Computed values

RbAgZrBr6 (space group P-31c); r²SCAN+rVV10; formation energy per atom -1.41 eV/atom
CaLaRh2N2 (space group P-4m2, No. 115); r2SCAN meta-GGA; formation energy per atom -0.88 eV/atom
Na2CuV2O4F6·2H2O (space group P21/c, No. 14); r2SCAN meta-GGA; formation energy per atom -2.19 eV/atom
VCo6Ga5 (space group Cmmm, No. 65); r2SCAN meta-GGA; formation energy per atom -0.22 eV/atom
Sr2Cu3AuGe4 (space group P-4m2, No. 115); r2SCAN meta-GGA; formation energy per atom -0.39 eV/atom
SrAsH (space group R3m); r2SCAN meta-GGA; formation energy per atom -0.88 eV/atom
In3SnBi (space group C2/m, No. 12); r²SCAN+rVV10; formation energy per atom 0.04 eV/atom
BaCaAmSbO6 (space group C2/c, No. 15); r2SCAN meta-GGA; formation energy per atom -2.69 eV/atom
CsGe (space group P-43n); r2SCAN meta-GGA; formation energy per atom -0.32 eV/atom
Sr6In2P (space group P21/c, No. 14); r2SCAN meta-GGA; formation energy per atom -0.58 eV/atom
YBiFe6(BO3)8 (space group P2); r²SCAN+U; formation energy per atom -2.33 eV/atom
ScMgPdSn (space group F-43m); r2SCAN meta-GGA; formation energy per atom -0.61 eV/atom